Simulation summary

formula	case	functional	remark	result
Bi at the fcc Cu Σ5 (310)[001] symmetric tilt GB	areal solute density 1/0.81 nm⁻²	GGA-PBEsol	only its sign in r2SCAN was checked against measurements	Rice-Wang change in work of separation per solute atom, solute left in its as-cleaved position (negative if embrittling) -1.10 eV
W at the Σ7 (321)/[-111] symmetric tilt GB in bcc Mo	areal solute density 1/0.93 nm⁻²	RPBE	only its sign in r2SCAN was checked against measurements	ΔW_sep per solute atom (Rice-Wang), solute at the most stable site of either fracture surface, negative for embrittlement -0.02 eV
B at the symmetric [1-100] tilt grain boundary with (11-21) boundary plane in hcp Ru	areal solute density 1/0.84 nm⁻²	GGA-PBEsol	only its sign in r2SCAN was checked against measurements	Rice-Wang change in work of separation per solute atom, solute left in its as-cleaved position (negative if embrittling) -1.30 eV